DFT results

antipolar orthorhombic Pbca Hf0.5Zr0.5O2 (in-plane cell vectors of the polar phase's (011) plane scaled by -3% biaxial strain, own orientation of lowest energy, one special quasi-random Hf16Zr16O64 cell) was studied in PBEsol (remark: not checked against measurements), where its shortest edge length of the pseudo-cubic unit cell equals 5.021 Å, its intermediate pseudocubic lattice parameter equals 5.047 Å and its longest edge of the pseudocubic cell equals 5.085 Å.
Within PBEsol on HSE06 geometries, the C–Mg complex (C(Al)–Mg(Al)) in corundum (Al2O3) (charge -1, spin 1/2, about C1 symmetry, nucleus: O with 1 C at 1.37 Å, 1 Mg at 2.01 Å and 2 Al at 2.08 to 2.12 Å, 1.37 Å from the atom with the most spin) is found to have a ¹⁷O hyperfine coupling (A_xx + A_yy + A_zz)/3 of -21.9 MHz, a ¹⁷O anisotropic HFCC A_aniso (A∥ = A_iso + 2A_aniso) of -12.1 MHz, a ¹⁷O C_Q of -8.91 MHz and a Voronoi atomic spin population ρ of 0.069 electrons.